HSE06+D3(BJ) predicts that a sheet of VSnSSe3 [Pm] (1 layer) (remark: doubtful: it includes the strain energy of another functional's geometry) has a formation enthalpy of -0.49 eV atom⁻¹. SCAN+rVV10 predicts that La$_{3}$CoAl$_{3}$Si$_{2}$ [P$\bar{6}$2m] (remark: doubtful: it includes the strain energy of another functional's geometry) has a formation enthalpy of -0.60 eV atom⁻¹. optB88-vdW gives RhIn2 [Fm-3m] (remark: doubtful: it includes the strain energy of another functional's geometry) a formation enthalpy of -0.24 eV atom⁻¹. PET-OMAD-S (machine-learned potential) gives TaTi$_{2}$NbAl$_{4}$ [I4/mmm] a formation enthalpy of -0.33 eV atom⁻¹. vdW-DF3-opt2 gives ZrTiWTe6 [P312] a formation enthalpy of -0.46 eV atom⁻¹. PET-OMat-S (machine-learned potential) predicts that Sr$_{2}$Au$_{3}$Zn$_{4}$Sn [P$\bar{4}$m2] has a formation enthalpy of -0.50 eV atom⁻¹. r2SCAN predicts that Mo2WPt12 [I4/m] has a formation enthalpy of -0.28 eV atom⁻¹. HSE06 predicts that Ru2IrCuAl2 [P4/mmm] (remark: doubtful: it includes the strain energy of another functional's geometry) has a formation enthalpy of -0.47 eV atom⁻¹. r2SCAN gives In$_{2}$Se [P$\bar{3}$m1] a formation enthalpy of -0.39 eV atom⁻¹. r2SCAN gives Mg$_{2}$Hg$_{2}$Pb$_{3}$GeAs$_{8}$ [C2] a formation enthalpy of -0.11 eV atom⁻¹. SCAN+rVV10 predicts that Ni3Si [Pm-3m] (remark: doubtful: it includes the strain energy of another functional's geometry) has a formation enthalpy of -0.48 eV atom⁻¹. Measurements on it find a formation enthalpy of -148.5 kJ/mol (L12). PET-OMat-S (machine-learned potential) gives Sc$_{4}$HfN$_{4}$ [I4/m] a formation enthalpy of -1.75 eV atom⁻¹. HSE06 gives Ru2RhCo3 [P3m1] (remark: doubtful: it includes the strain energy of another functional's geometry) a formation enthalpy of 0.01 eV atom⁻¹. HSE06 predicts that KTlHgSnTe4 [I222] has a formation enthalpy of -0.49 eV atom⁻¹. r2SCAN gives AlGaPSb [Pm] a formation enthalpy of -0.36 eV atom⁻¹. PBEsol predicts that TaW$_{4}$ [I4/m] has a formation enthalpy of -0.08 eV atom⁻¹. r²SCAN+SOC gives Mg4Au3Ga [P4/mmm] (remark: doubtful: it includes the strain energy of another functional's geometry) a formation enthalpy of -0.49 eV atom⁻¹. r2SCAN gives Hf$_{2}$Ta$_{2}$V$_{3}$C$_{7}$ [R$\bar{3}$m] a formation enthalpy of -0.73 eV atom⁻¹. LDA predicts that a two-dimensional (2D) nanosheet of CoTeI [C2/m] (1 monolayer) has a formation enthalpy of -0.21 eV atom⁻¹. PBEsol gives Cu$_{3}$NiO$_{4}$ [Fmmm] (remark: doubtful) a formation enthalpy of -0.68 eV atom⁻¹. BEEF-vdW gives Ru2Pt2CuAgAl12 [I4mm] (remark: doubtful: it includes the strain energy of another functional's geometry) a formation enthalpy of -0.29 eV atom⁻¹. r2SCAN predicts that Cs2KRbHg2Te2 [P4222] has a formation enthalpy of -0.91 eV atom⁻¹. SOGGA predicts that NiPdPt6Ge4 [Pm] (remark: doubtful: it relaxed to a cell whose proportions differ from the given one's by over 8%) has a formation enthalpy of -0.41 eV atom⁻¹. SevenNet-0 (machine-learned potential) gives NaTiAlTaO$_{6}$ [R3] a formation enthalpy of -2.72 eV atom⁻¹. r²SCAN+D3(BJ)-ATM gives Hg$_{3}$S$_{2}$Se [Cc] a formation enthalpy of -0.26 eV atom⁻¹. r2SCAN predicts that Pt$_{4}$Ni$_{3}$Ga [I4/mmm] (remark: doubtful) has a formation enthalpy of -0.29 eV atom⁻¹. PBEsol gives MgScRhPt [F$\bar{4}$3m] a formation enthalpy of -0.92 eV atom⁻¹. mBEEF gives RaPtBr$_{2}$Cl$_{4}$ [C2] a formation enthalpy of -1.36 eV atom⁻¹. PBEsol predicts that TaNbVW [F$\bar{4}$3m] has a formation enthalpy of -0.01 eV atom⁻¹. PET-OMAD-S (machine-learned potential) gives SrCuRhSb$_{2}$ [P4/nmm] a formation enthalpy of -0.59 eV atom⁻¹. PBEsol gives Mn$_{2}$FePt$_{4}$Ni$_{4}$ [Immm] a formation enthalpy of -0.14 eV atom⁻¹. PBEsol predicts that Al$_{5}$P$_{2}$Sb$_{3}$ [Imm2] has a formation enthalpy of -0.26 eV atom⁻¹.